Crystal	Space group	Functional	Remark	Pugh's ratio B/G	Longitudinal speed of sound [km s⁻¹]	v_t [km s⁻¹]	Mean acoustic wave velocity [km s⁻¹]	Debye temperature [K]	Lower limit of lattice thermal conductivity [W/mK]
AuBi2Rh	P-3m1	r2SCAN meta-GGA	metallic, and in good metals electrons carry most of the heat	3.89	3.18	1.39	1.57	164	0.41